First-principles data

Gd2Te4SO14 [P-1, triclinic]; r2SCAN; elastic constant (C24) 5.7 GPa; elastic constant (C25) 3.5 GPa; elastic constant (C26) 0.5 GPa; elastic constant (C34) 13.1 GPa; elastic constant (C35) 5.6 GPa; elastic constant (C36) 6.3 GPa